Computed values

According to AM05, monoclinic Li2 Lu1 S3 Se1 Y1 (No. 6) (remark: doubtful) has a me* of 0.43 m_0.